According to r2SCAN, TbAl$_{2}$ (terbium dialuminide) (Fd$\bar{3}$m) (remark: metallic, and in good metals electrons carry most of the heat) has a κ$_{el}$ at 300 K from the Wiedemann–Franz relation of 16 W/(m K), a bulk-to-shear modulus ratio of 1.32, a P-wave velocity V$_{P}$ of 5.45 km/s, a shear wave velocity of 3.35 km/s, an average sound velocity of 3.69 km/s, a characteristic Debye temperature Θ of 404 K and a theoretical minimum κ$_{L}$ of 0.91 W/(m K).

At the r2SCAN level, Ba2Ag3In (Cm) shows a worst-axis ρ$_{0λ}$ of 51.1 ×10⁻¹⁶ Ω m².

At the r²SCAN+U level, PaCrSiO$_{6}$ (P$\bar{3}$1c) shows a net magnetic moment μ of 0.00 μ_B/atom.

At the r2SCAN level, ZnFeGe$_{4}$ (I4/mcm) shows a largest local spin moment inside an integration sphere of 1.19 μ_B.